Task: estimate the SevenNet-0 (machine-learned potential) result for Ga substituting for Si in CuInSiSe4 (I-4) (1 in 5).
Answer: substitution energy -0.2 eV

Q: What does HSE06 hybrid DFT give for tellurium incorporated on the bismuth sublattice (Te_{Bi}) in BiMgRb (P4/nmm) (1 in 8) (remark: doubtful: it includes the strain energy of another functional's geometry)?
A: The substitution energy is -0.3 eV.

Q: What does SevenNet-l3i5 (machine-learned potential) give for Nb substituting for Mg in chalcopyrite MgSiAs2 (I-42d) (1 in 16)?
A: The substitution energy is 2.0 eV.

Q: What does SOGGA give for Mg substituting for Ag in AgNiTe2 (R-3m) (1 in 7)?
A: The substitution energy is -0.9 eV.

Task: estimate the BEEF-vdW result for Br substituting for Te in Cu2CdSiS2Te2 (C2) (1 in 8) (remark: doubtful: it includes the strain energy of another functional's geometry).
Answer: substitution energy 0.4 eV

Q: What does r²SCAN+SOC give for strontium incorporated on the barium sublattice (Sr_{Ba}) (site 2 of 3) in Ba5La3S8 (R-3m) (1 in 10) (remark: doubtful: it includes the strain energy of another functional's geometry)?
A: The substitution energy is -0.2 eV.

Task: estimate the MACE-MPA-0 (machine-learned potential) result for arsenic incorporated on the sulfur sublattice (As_{S}) in F4La2S2Sr (I4/mmm) (1 in 8).
Answer: substitution energy 2.7 eV

Task: estimate the HSE06 hybrid DFT result for phosphorus incorporated on the selenium sublattice (P_{Se}) in Cu2GePdSe4 (I-42m) (1 in 16) (remark: doubtful: the cells may differ in a second way, such as a distortion that only some of them made, so their differences needn't come from the stated change).
Answer: substitution energy 0.5 eV

Task: estimate the TPSS result for phosphorus incorporated on the selenium sublattice (P_{Se}) in ordered BeSe0.25Te0.75 (P-4m2) (1 in 8) (remark: doubtful: it includes the strain energy of another functional's geometry).
Answer: substitution energy 1.8 eV

Q: What does SevenNet-l3i5 (machine-learned potential) give for lead incorporated on the magnesium sublattice (Pb_{Mg}) in InLa2MgN (P4/mmm) (1 in 6)?
A: The substitution energy is 0.2 eV.

Q: What does DFT (PBEsol) give for palladium incorporated on the cobalt sublattice (Pd_{Co}) in CoSi4 (I4/mmm) (1 in 5)?
A: The substitution energy is 1.5 eV.

Q: What does r2SCAN meta-GGA give for hydrogen incorporated on the oxygen sublattice (H_{O}) in zircon-type ZrSiO4 (1 in 24)?
A: The substitution energy is 6.7 eV.

Task: estimate the HSE06 hybrid DFT result for F substituting for O in CaCuO2 (P4/mmm) (1 in 16).
Answer: substitution energy -1.6 eV

Task: estimate the r²SCAN+D3(BJ)-ATM+SOC result for P substituting for S (site 3 of 5) in NbW3S5Te3 (P3m1) (1 in 15).
Answer: substitution energy 1.4 eV

Q: What does rVV10 give for silicon incorporated on the arsenic sublattice (Si_{As}) (site 1 of 3) in As3SbTe6 (P2_1/m) (1 in 12)?
A: The substitution energy is 0.4 eV.

Task: estimate the r²SCAN+rVV10 result for bismuth incorporated on the selenium sublattice (Bi_{Se}) (site 5 of 5) in ordered Ga0.625Al0.375Te0.375Se0.625 (P3m1) (1 in 15).
Answer: substitution energy 2.1 eV

Q: What does HSE06 hybrid DFT give for phosphorus incorporated on the carbon sublattice (P_{C}) (site 1 of 4) in ordered Hf0.875Ti0.125C (P4/mmm) (1 in 16)?
A: The substitution energy is 0.5 eV.

Task: estimate the r²SCAN+SOC result for Hg substituting for Zn in Rh3Zn (I4/mmm) (1 in 8) (remark: doubtful: it includes the strain energy of another functional's geometry).
Answer: substitution energy 1.4 eV

Q: What does PET-OMat-S (machine-learned potential) give for strontium incorporated on the lanthanum sublattice (Sr_{La}) (site 1 of 2) in In12La3Mg (P4/mmm) (1 in 6)?
A: The substitution energy is 0.8 eV.

Q: What does HSE06+D3(BJ) give for As substituting for Te (site 2 of 5) in Sb4STe5 (Pm) (1 in 20) (remark: doubtful: it includes the strain energy of another functional's geometry)?
A: The substitution energy is 0.6 eV.

Task: estimate the HSE06 hybrid DFT result for copper incorporated on the rhodium sublattice (Cu_{Rh}) in NbRh (P4/mmm) (1 in 16) (remark: doubtful).
Answer: substitution energy 1.2 eV

Task: estimate the AM05 result for barium incorporated on the potassium sublattice (Ba_{K}) (9-fold site) in F7K3Ni2 (I4/mmm) (1 in 6) (remark: not the ground state).
Answer: substitution energy -2.6 eV

Q: What does HSE06 hybrid DFT give for sodium incorporated on the potassium sublattice (Na_{K}) in potassium iododichloride (P6_3/mmc) (1 in 8) (remark: doubtful: it includes the strain energy of another functional's geometry)?
A: The substitution energy is 0.5 eV.

Q: What does r²SCAN+SOC give for In substituting for Sn in La3Ir2PtSn3 (P31m) (1 in 9) (remark: doubtful: it includes the strain energy of another functional's geometry)?
A: The substitution energy is 0.2 eV.

Q: What does r²SCAN+rVV10 give for Zr substituting for V (site 1 of 2) in monoclinic InVO4 (C2/m) (1 in 4)?
A: The substitution energy is 0.2 eV.

Q: What does DFT (PBEsol) give for W substituting for Ti in Zr2Ti3Ir (R-3m) (1 in 12)?
A: The substitution energy is 0.3 eV.

Q: What does r²SCAN+SOC give for bismuth incorporated on the cadmium sublattice (Bi_{Cd}) (site 1 of 2) in CdHg2Te3 (Pm) (1 in 4) (remark: doubtful: it includes the strain energy of another functional's geometry)?
A: The substitution energy is 2.0 eV.

Task: estimate the r2SCAN meta-GGA result for lead incorporated on the indium sublattice (Pb_{In}) in GaInS3 (P6_1) (1 in 6).
Answer: substitution energy 1.5 eV

Q: What does DFT (PBEsol) give for magnesium incorporated on the indium sublattice (Mg_{In}) (site 1 of 3) in GaIn3N6Sc2 (P3m1) (1 in 9) (remark: doubtful)?
A: The substitution energy is -1.1 eV.

Task: estimate the DFT (PBEsol) result for B substituting for O (site 1 of 2) in BaNi4O8 (R-3m) (1 in 16) (remark: doubtful: a label or description may not fit the structure that was computed).
Answer: substitution energy 0.1 eV

Task: estimate the MACE-MPA-0+D3(BJ) (machine-learned potential) result for beryllium incorporated on the lithium sublattice (Be_{Li}) in B6CLi (Amm2) (1 in 8).
Answer: substitution energy 1.8 eV

Q: What does r2SCAN meta-GGA give for cadmium incorporated on the gallium sublattice (Cd_{Ga}) in CuGaSe4Si (I-4) (1 in 5)?
A: The substitution energy is 0.9 eV.